r2SCAN+U predicts that AgCo₂O₄ in Pbcm, #57 has a calculated least direct gap of 1.08 eV.